DFT results

DFT (PBE) run on Ga4AsBi3 in #38, on the lattice of Ga4AsSb3 (remark: without LO-TO splitting) finished: top optical phonon = 232 cm-1
DFT (LDA) run on NbTe2, sheet finished: work function = 5.3 eV
SevenNet-0 (machine-learned potential) run on NaLaTi2O6 in #123 finished: shear modulus (Hill average) = 83.51 GPa, Young's modulus (Hill average) = 215.8 GPa, elastic constant C11 = 302.1 GPa, elastic constant C12 = 94.47 GPa, elastic constant C13 = 117.6 GPa, elastic constant C33 = 295.1 GPa
B3LYP run on rock salt YN in #225, +1.6% uniaxial strain along [110] finished: theoretical band gap = 1.6 eV; vs measured: unstrained YN (Fm-3m): band gap 1.5 eV
GFN1-xTB (tight binding) run on WMoS4 in R3m, +1% biaxial strain in the (0001) plane (remark: doubtful: it relaxed to a cell whose proportions differ from the given one's by over 8%) finished: mean electron mass = 0.82 m_e
PET-OMat-S (machine-learned potential) run on RuNbO4 in #65 (remark: without LO-TO splitting) finished: top optical phonon = 643 cm-1
DFT (r2SCAN) run on YNiC2 in #38, -1% biaxial strain in the (001) plane finished: longest distance from Ni to its first shell of neighbours = 1.980 Å, strain normal to the (001) plane = 0.733 %
DFT (PBEsol) run on In6P4SbAs in #8 finished: energy of formation = -0.2 eV/atom
SevenNet-0 (machine-learned potential) run on B2 CoTi finished: volume = 13 Å³/atom
DFT (PBEsol) run on ordered LiTa0.5Nb0.5O3 in #146, at 6 GPa finished: lattice constant a = 5.050 Å, lattice constant c = 13.63 Å, density = 6.347 g/cm³, mean distance to the nearest neighbour = 1.913 Å
DFT (PBE) run on WZn3 in #221 finished: elastic constant C44 = 120.1 GPa, Poisson's ratio (Hill average) = 0.264, longitudinal speed of sound in a polycrystal = 5.150 km/s, transverse speed of sound in a polycrystal = 2.915 km/s, elastic Debye temperature = 398.8 K
DFT (PBE) run on CaCN2 in #166, -1.2% uniaxial strain along [11-20] finished: hole mass (harmonic mean over directions) = 0.869 m_e, energy relative to the unstrained cell = 0.589 meV/atom, uniaxial stress, positive in tension = -0.936 GPa